Simulation summary

r2SCAN+rVV10 run on Bi₆AgPt (No. 148) finished: ε1 at 633 nm = -19, Im(ε) at 633 nm = 22
r²SCAN run on Bi₃Sc₁₀Te₃ (No. 189) finished: Sc 3d orbital occupancy per atom = 2.1, centroid of the occupied Sc 3d PDOS (EF = 0) = -1.68 eV, Bi 6s orbital occupancy per atom = 1.6, centroid of the occupied Bi 6s PDOS (EF = 0) = -11.87 eV, Bi 6p orbital occupancy per atom = 3.9, centroid of the occupied Bi 6p PDOS (EF = 0) = -3.47 eV